| crystal | symmetry | case | measured | theory | T<sub>C</sub> (HSE06, energy mapping) [K] |
|---|---|---|---|---|---|
| MgCrF6 | R-3 | - | - | HSE06 fit to orders, Monte Carlo | 2 |
| NiRhF<sub>6</sub> | No. 148 | - | - | HSE06 fit to orders, Monte Carlo | 47 |
| pyrochlore Mn<sub>2</sub>Sc<sub>2</sub>O<sub>7</sub> | - | - | - | HSE06 fit to orders, Monte Carlo | 48 |
| pyrochlore Lu<sub>2</sub>V<sub>2</sub>O<sub>7</sub> | - | transition: Curie | Curie temperature = 73 K (pyrochlore) | HSE06 fit to orders, Monte Carlo | 36 |